Calculated properties

r2SCAN gives Mo3Al (space group Pm-3n) (Cr3Si-type structure, in tension along [111], other stresses relaxed) a min. phonon freq. (20% tensile strain, small-supercell q-points, excl. Γ acoustic modes, imaginary if < 0) of 0.98 THz.